orthorhombic Ca3Pt4Ge4 [Immm, no. 71]
functional: DFT-r2SCAN
mean Bader basin volume (Ca): 12.7 Å³
mean Bader basin volume (Pt): 23.3 Å³
mean Bader basin volume (Ge): 18.8 Å³

triclinic C14H16CoN6O4S2 [P-1, no. 2]
functional: r²SCAN+rVV10
gap slope with pressure: -0.2 meV/GPa
calculated gap slope with log volume: 0.00 eV
calculated least direct gap slope with log volume: 0.20 eV
log moment slope with log volume: -0.02
hydrostatic bulk modulus: 14.4 GPa